Calculated properties

Crystal & Case & Method & Remark & Result \\
\hline
Cu (100), bare & reaction Ru(EtCp)2 → C14H17Ru* + H* (by C-H scission; Ru(EtCp)2 = bis(ethylcyclopentadienyl)ruthenium) at a full inhibitor layer of aniline (bound by aniline → C6H6N* + ½ H2; 3.9 per nm²), less one molecule per cell,, 1.01 nm² cell & rev-vdW-DF2//r2SCAN+rVV10 & not checked against measurements; the inhibitors move aside, over an unknown barrier & TS energy relative to separated reactants 0.75 eV; change in transition-state energy due to the inhibitor (inhibited − uninhibited, most favorable site on each) 0.47 eV; ΔE_rxn (separated reactants → adsorbed products) 0.10 eV \\
Si(100)-2×1 fully covered by H–Si–Si–OH dimers with the same orientation along the row & reaction O-[C3H9Si]* + MoCl5 → O-MoCl4* + [C3H9Si]Cl at a full inhibitor layer of (dimethylamino)trimethylsilane (bound by SiMe3(NMe2) + H* → SiC3H9* + C2H7N; 3.4 per nm²), 1.18 nm² cell & HSE06-D3(BJ)//r2SCAN+rVV10 & not checked against measurements; an electron may have moved between the precursor and the surface; from a constrained structure, not a true saddle & TS energy relative to separated reactants 3.90 eV \\